Simulation summary

diamond cubic Si (Fd-3m), Zn on Si's site next to interstitial Ni, charge -1, spin 1/2, about Cs symmetry, nucleus: Si with 4 Si at 2.33 to 2.45 Å and 1 Ni at 2.34 Å, 2.34 Å from the atom with the most spin, mean of 2 alike
functional: PBEsol on HSE06 geometries
net unpaired spin inside the atomic Voronoi polyhedron: 0.010 electrons

monoclinic HfO2 (P21/c), Ca on Hf's site next to a vacancy of O, charge -1, spin 1/2, on the O site with 3 Hf at a mean 2.08 Å, about C1 symmetry, nucleus: Hf with 7 O at 2.04 to 2.25 Å, 3.38 Å from the atom with the most spin
functional: DD-PBE0 on HSE06 geometries
net unpaired spin inside the atomic Voronoi polyhedron: 0.006 electrons

the reaction AlCl2F* → AlCl2* + F* on Al-terminated NiAl(100)
functional: r2SCAN+rVV10//rev-vdW-DF2
remark: the same calculation in rev-vdW-DF2 missed its lab check
activation energy (E_a) relative to the adsorbed reactant state: 0.61 eV
transition-state energy relative to the gas-phase reactant: -2.38 eV

twofold-coordinated O with a dangling bond (bonded to two Al) near the a-Al2O3/monolayer-MoS2 interface, 1.3 Å from interface 1 on the amorphous Al2O3 side
functional: TASK
remark: one site in one model; a metastable level in HSE06; the defect moves or rebonds away from this site; includes a wider rearrangement of the stack; its depth differs with its charge; the same calculation in HSE06 missed its lab check
ε(+1/0) − E_VBM (monolayer MoS2): 0.57 eV

single cobalt adatom on the (111) surface of platinum with quarter-monolayer carbon coverage
functional: transition-state theory on r2SCAN+rVV10
remark: not checked against measurements; the added element's arrangement is assumed
k_hop per path along the easiest direction (T = 25 °C): 1200 s⁻¹
k_hop per path along the easiest direction (T = 100 °C): 99000 s⁻¹
k_hop per path along the easiest direction (T = 250 °C): 1.5e+07 s⁻¹
k_hop per path along the easiest direction (T = 400 °C): 2.3e+08 s⁻¹

the reaction Al(EtCp)Cl* → AlCl* + (EtCp)* on Al/Ru-terminated RuAl(110)
functional: rev-vdW-DF2
remark: this method puts whole depositions too far uphill; an adsorbate's ring lies on the surface, and has nearly left its metal
energy change of the surface reaction, each species adsorbed on its own: -0.29 eV

amorphous indium zinc oxide with an atomic In:Zn ratio of 5:1, H atom (neighbours In at 1.86 Å (which has 5 O), In at 2.03 Å (5 O); nearest O at 2.44 and 2.53 Å) at interstitial H (charge -1; as H on metal; nearest metals In at 1.9 Å, In at 2.0 Å, Zn at 2.7 Å, In at 2.9 Å and In at 3.5 Å)
functional: HSE06 on r2SCAN geometries
remark: such values missed their lab check, which had only other elements; a learned potential made the glass; usually not the lowest form at this charge; includes a lasting rearrangement of the glass
²H quadrupolar coupling constant (C_Q): 0.061 MHz
quadrupolar asymmetry: 0.13

β-Si3N4 (P63/m), C on N's site next to a vacancy of N, on the N site with 3 Si neighbours at a mean 1.74 Å and the N site with 3 Si neighbours at a mean 1.74 Å, net spin 0 μB at charge -2 and 1 μB at charge -3
functional: HSE06 + one-dimensional multiphonon theory
remark: the pair isn't bound at some charges; the repulsion is overstated; depends on where the coupling is taken; such values missed their lab check badly, and real capture can be far faster
σ_n(T = 300 K) for direct multiphonon capture of an electron at a defect of charge -2: 2.7e-24 cm²
σ_n(T = 450 K) for direct multiphonon capture of an electron at a defect of charge -2: 2.9e-23 cm²
direct multiphonon electron capture coefficient at 300 K for the defect in charge state -2: 3.8e-17 cm³/s
activation energy of the electron capture cross-section near 300 K, charge state -2: 0.16 eV

HZO (Pc, #7), substitutional yttrium on the hafnium site complexed with substitutional scandium on the hafnium site, polar orthorhombic phase, Hf and Zr in alternate (001) planes, charge -1, spin 1/2, about C1 symmetry, nucleus: O with 2 Zr at 2.05 to 2.17 Å and 1 Hf at 2.16 Å, 2.82 Å from the atom with the most spin
functional: r2SCAN on HSE06 geometries
remark: this charge is never the stable one; in a test radical the isotropic part was over 25% off the all-electron value
Fermi contact hyperfine coupling a_iso of ¹⁷O: -4.27 MHz
anisotropic ¹⁷O hyperfine coupling constant b (A∥ = a + 2b): -2.92 MHz

Rh_3/SiO2(101) (α-cristobalite, 2.4 OSiMe3 nm⁻², 2.4 OH nm⁻²), lowest-energy structure found, unreacted with the surface
functional: r2SCAN+rVV10
remark: this method missed its lab check; an atom lies within the surface; may include a change of the surface itself; rests on an intact structure that is metastable against reacting with the surface; the flat form isn't level
E_(N−1) + E_1 − E_N (adsorbed clusters and isolated adatom): 1.41 eV

bare anatase-phase TiO2 (101) substrate, C atom (bonded to 2 O and C) of intact adsorbed acetic acid, adsorbed at a surface density of 0.86 × 10¹⁴ per cm²
functional: PBEsol ΔSCF on r2SCAN+rVV10 geometries
remark: not checked against measurements; less sure, as electrons probably drifted into a level that the hole pulls down
ΔBE(C 1s) vs. C bonded to 2 O and C in AcOH(g): -0.48 eV

gaseous C2F5COF, name: pentafluoropropionyl fluoride
functional: G0W0@ωB97X-D3(BJ)//ωB97X-D3(BJ)
remark: not checked against measurements
binding energy of occupied level 17 counted down from the HOMO, degenerate levels counted once: 34.8 eV
binding energy of occupied level 18 counted down from the HOMO, degenerate levels counted once: 39.3 eV
binding energy of occupied level 19 counted down from the HOMO, degenerate levels counted once: 40.5 eV